Computed values

According to r2SCAN+rVV10, the band of the Si-O stretch of OH bonded to Si (mixed with the bend of OH bonded to Si; motion of the slab's own bonds; the lower in wavenumber of 2 such; 2 modes per cell) at the reacting site after the step O-H* + HfCp2Me2 → O-Hf(C5H5)2Me* + CH4 on Q³ α-cristobalite SiO2(101) surface (4.9 SiOH nm⁻²) (in-plane cell area of 1.6 nm²) (remark: such values missed their lab check in r2SCAN+rVV10; the product may have lower forms) has a lowest harmonic frequency in the band of 888 cm⁻¹, an ω_harm (highest mode of the band) of 907 cm⁻¹, a harmonic wavenumber ν̃ probed by a surface-normal electric field of 890 cm⁻¹ and a harmonic vibrational wavenumber for polarisation in the surface plane of 899 cm⁻¹. At the r2SCAN+rVV10 level, the band of the rock of NH2 bonded to Si (mixed with the motion of the slab's own bonds; 7 modes per cell) at the reacting site before the step N-H* + MoCl5 → N-MoCl4* + HCl on NH2/NH-terminated β-Si3N4(0001) (6.0 NH2 nm⁻², 6.0 NH nm⁻²) (in-plane cell area of 1.5 nm²) (remark: such values missed their lab check in r2SCAN+rVV10) shows a lowest harmonic frequency in the band of 870 cm⁻¹, an ω_harm (highest mode of the band) of 910 cm⁻¹, a harmonic wavenumber ν̃ probed by a surface-normal electric field of 901 cm⁻¹ and a harmonic vibrational wavenumber for polarisation in the surface plane of 877 cm⁻¹. According to r2SCAN+rVV10, the band of the bend of CH bonded to two C and Ru (mixed with the C-C stretch of CH bonded to two C and Ru; the 2nd highest in wavenumber of 7 such; 2 modes per cell) at the reacting site after the step RuCp2 → Ru(C5H5)* + C5H5* on O/Ru(0001) at θ = 1/4 ML, hcp hollow sites, (2×2) (in-plane cell area of 1.0 nm²) (remark: such values missed their lab check in r2SCAN+rVV10; the product may have lower forms) has a lowest harmonic frequency in the band of 1377 cm⁻¹ and an ω_harm (highest mode of the band) of 1395 cm⁻¹. At the r2SCAN+rVV10 level, the band of the wag of H bonded to Mo and Si (2 modes per cell) at the reacting site after the step SiH2Cl2 → SiH2Cl* + Cl* on bare Mo(110) (1.1 nm² cell) (remark: such values missed their lab check in r2SCAN+rVV10; the product may have lower forms) shows a lowest harmonic frequency in the band of 325 cm⁻¹ and an ω_harm (highest mode of the band) of 352 cm⁻¹. At the r2SCAN+rVV10 level, the band of the rock of CH3 bonded to N (mixed with the antisymmetric N-C stretch of CH3 bonded to N; the 3rd highest in wavenumber of 3 such; 7 modes per cell) at the reacting site after the step Hf(NMe2)4 → Hf(NMe2)3* + NMe2* on Ge(100)-p(2×2) (clean, buckled dimers) (in-plane cell area of 1.3 nm²) (remark: the product may have lower forms) shows a lowest harmonic frequency in the band of 1064 cm⁻¹ and an ω_harm (highest mode of the band) of 1102 cm⁻¹. At the r2SCAN+rVV10 level, the band of the bend of OH bonded to two Al (mixed with the bend of OH bonded to two Al and Ti; the 3rd highest in wavenumber of 3 such; 2 modes per cell) at the reacting site after the step O-SiMe3* + TiCl4 → O-TiCl3* + SiMe3Cl (earlier: SiMe3(NMe2) binds at O-H and loses NMe2 as HNMe2) on OH-terminated α-Al2O3(0001) with 15.3 bridging OH nm⁻² (in-plane cell area of 1.4 nm²) (remark: such values missed their lab check in r2SCAN+rVV10; the product may have lower forms; less sure, as it couples to atoms that were held) shows a lowest harmonic frequency in the band of 815 cm⁻¹ and an ω_harm (highest mode of the band) of 824 cm⁻¹. At the r2SCAN+rVV10 level, the band of the antisymmetric C-H stretch of CH3 bonded to Si (2 modes per cell) at the reacting site after the step SiH3CH3(g) → SiH2CH3* + H* (at two bonded surface atoms (bare Ge and bare Ge)) on Si(110) slab with H atoms on the remaining surface sites (in-plane cell area of 1.3 nm²) (remark: the product may have lower forms) shows a lowest harmonic frequency in the band of 3101 cm⁻¹ and an ω_harm (highest mode of the band) of 3106 cm⁻¹.